Within Tersoff (force field), SiGe (Cm) is found to have an energy relative to the Pmma order of -0.241 meV/atom.